clean α-Al₂O₃(0001), surface Al atom (bonded to 3 O, and to O of the adsorbate; 0.3 Å above the adsorbate-free surface's top heavy atom) beside intact adsorbed acetic acid, at a coverage of 0.73/nm² | HSE06 ΔSCF on r2SCAN+rVV10 geometries (remark: at best metastable, as a reacted form is lower) | Al 2p3/2 CLS relative to the substrate component: -0.09 eV